Calculated properties

formula & space group & method & remark & ΔH$_f$ [eV atom⁻¹] \\
\hline
BaSrCd$_2$Hg$_2$ & Imm2, No. 44 & PET-OMAD-S (machine-learned potential) & - & -0.40 \\
Ca$_3$AgIn$_2$ & P4/mmm, No. 123 & r2SCAN meta-GGA & - & -0.47 \\
PtB & I4/mmm & TM & doubtful: it includes the strain energy of another functional's geometry & -0.05 \\
Hf$_3$Zr$_3$FeSn$_2$ & P-62m, No. 189 & r²SCAN+rVV10 & - & -0.33 \\